## CHCHCHCHCHCH(ads) on Cu(111)
rev-vdW-DF2 results
remark: this method missed its lab check
formation energy (against CH4(g) and H2(g)): 7.75 eV

## gas-phase ligand exchange Pt(CH3)2(cod) + SiH2Cl2 → Pt(CH3)(cod)Cl + SiH2ClCH3, cod: 1,5-cyclooctadiene
PW6B95-D3(BJ)//ωB97X-D3(BJ) results
remark: not checked against measurements
reaction enthalpy at 298 K: -37.3 kJ/mol

## unsupported (211) nanosheet comprising 5 cationic layers of antipolar Pbca-HfO2, pristine surface, indexed using lattice parameters 10.0, 5.2 and 5.0 Å
r²SCAN+rVV10 results
remark: the same calculation in HSE06 missed its lab check; the k-mesh can miss a band edge
ionisation energy (from the bulk band edge, mean of both faces): 7.60 eV

## gaseous NI3, name: nitrogen triiodide
ωB97M-V//ωB97X-D3(BJ) results
change in the cation's energy on relaxing from the neutral's geometry: -0.56 eV
change in the anion's energy on relaxing from the neutral's geometry: -0.43 eV

## interstitial H in the SiO2/Si(110) interface region, 0.2 Å on the Si side of interface 1, coordinated by 1 Si at charge +1 and by 1 Si at charge -1
HISS results
remark: one site in one model; shallow levels aren't counted; its depth differs with its charge
stable charge with the Fermi level at the VBM of Si: 1 e
stable charge with the Fermi level at the CBM of Si: -1 e

## the gas-phase reaction AuBr → Au + Br
PBE0-D3(BJ) results
remark: not checked against measurements
bond dissociation enthalpy at 298 K: 253.7 kJ/mol
reaction entropy at 298 K and 1 bar: 93 J/(mol K)

## gaseous HfCl3(NEt2)⁻, doublet, anion of: trichloro(diethylamido)hafnium
ωB97X-D3(BJ) results
Hirshfeld charge on the Hf atom: 0.37 e
least positive Hirshfeld charge on one Cl atom: -0.36 e
most positive Hirshfeld charge on one Cl atom: -0.35 e
Hirshfeld charge on the diethylamido ligand: -0.30 e
Hirshfeld spin population on the Hf atom: 0.79
Hirshfeld spin population on each Cl atom: 0.04

## In-Zn-O in the amorphous phase (In:Zn at. ratio 1:3), Zn atom (bonded to 5 O at 1.91 to 2.40 Å), defect-free, melt-quenched sample 4
HSE06 on r²SCAN geometries results
remark: such values missed their lab check; a learned potential made the glass
quadrupole coupling C_Q of ⁶⁷Zn: -24.4 MHz

## clean (0001) facet of Ru, reaction Ru(EtCp)2 → C14H17Ru* + H* (by C-H scission; Ru(EtCp)2 = bis(ethylcyclopentadienyl)ruthenium) at a full inhibitor layer of trimethoxy(propyl)silane (bound by Si(nPr)(OMe)3 → SiC6H15O3* + ½ H2; 1.9 per nm²), 1.57 nm² periodic slab model
r²SCAN+rVV10 results
remark: an unconfirmed saddle
reacting C-H distance at the transition state: 1.52 Å
reacting H-Ru distance at the transition state: 2.93 Å
reacting C-Ru distance at the transition state: 2.36 Å

## Si(100)-(2×1), with one H on each dimer atom, Co atom (in C3CoNO4; bonded to 3 C and N) of reacted Co(CO)3(NO) (inserted into a surface Si-Si bond), coverage 0.85 per nm²
r²SCAN+rVV10 results
remark: other products may be lower
shortest bond length Co-C: 1.76 Å
longest bond length Co-C: 1.77 Å
bond length Co-N: 1.78 Å
height above the adsorbate-free surface's top heavy atom: 2.8 Å

## hexagonal VSi2 (P6_222, No. 180), stoichiometric compound
PBEsol + transition-state theory with r²SCAN vibrations results
remark: the same calculation in r2SCAN missed its lab check on diffusion in compounds; leaves out a mechanism that could be faster; a lower path may exist
Arrhenius activation energy at 300 °C of the net-transport (not tracer) diffusivity of Si (along c): 2.96 eV
log10 of the net-transport (not tracer) diffusivity of Si in cm²/s at 100 °C (along c): -41.0
log10 of the net-transport (not tracer) diffusivity of Si in cm²/s at 300 °C (along c): -27.1
log10 of the net-transport (not tracer) diffusivity of Si in cm²/s at 400 °C (along c): -23.2

## a-AlOF, reaction Al(CH3)3* → Al vacancy + Al(CH3)3(g) at a top Al atom (originally bonded to 4 F and 2 O), rebuilt surface, 1.39 nm² simulation cell
RPBE//r²SCAN+rVV10 results
remark: not checked against measurements; a state may be metastable; one site of one small amorphous model
desorption energy of the etch product: 0.87 eV

## SiMe4 adsorbed on amorphous InGaZnO4 with 6.9 OH per nm², adsorbed as the whole molecule, 0.86 per square nanometre
ωB97M-V//r²SCAN+rVV10 results
remark: not checked against measurements; one small patch, and a learned potential made the glass; the surface is metastable, as it has a lower form
adsorption energy (negative if bound): -0.60 eV

## O-deficient, Co-doped monoclinic Hf0.5Zr0.5O2 (P21/c), 9.38% of cation sites holding Co and 4.69% of O sites empty for charge neutrality, relaxed lattice parameters and positions (zero stress), one Zr15Hf14Co3O61 SQS, no configurational averaging
r2SCAN results
remark: not checked against measurements
energy relative to the polar Pca21 phase: -50.8 meV per formula unit

## an adlayer of CN on Al/Ni-terminated NiAl(110), 0.94 nm² cell
rev-vdW-DF2 results
work function (1.1 per nm²): 4.89 eV
mean Bader charge per adsorbate (1.1 per nm²): -1.39 e
work function (3.2 per nm²): 5.01 eV
mean Bader charge per adsorbate (3.2 per nm²): -1.24 e
work function (4.3 per nm²): 4.91 eV
mean Bader charge per adsorbate (4.3 per nm²): -1.32 e

## second intermediate in the aqueous cleavage of the Si-N bond of Si(NH2)2F-N(SiH3)2 (a cluster model of silicon nitride) by water, 3 further explicit waters, in pure water, associative path; at this point: adduct
ωB97M-V/SMD//B3LYP-D4 results
Si-N Wiberg bond order (bond to the leaving group): 0.68
intrinsic atomic orbital charge on the central Si: 1.80 e
intrinsic atomic orbital charge on the leaving N: -1.34 e
Si-O Wiberg bond order (new bond): 0.70